Computed values

We ran DFT-PBEsol on Cl substituting for P in EuPdP (P63/mmc) (1 in 8) and found that its unit-cell parameter a is 4.152 Å, its lattice parameter c is 7.983 Å, its average distance from the impurity site to the 3 nearest atoms is 2.539 Å and its lattice volume change on a per-atom basis is 0.657 %.
When Rh$_{7}$Nb$_{3}$ (P$\bar{1}$, #2) is calculated with DFT-r2SCAN, the unit-cell parameter a is 3.894 Å, the b-axis length is 5.491 Å and the lattice parameter c is 7.359 Å.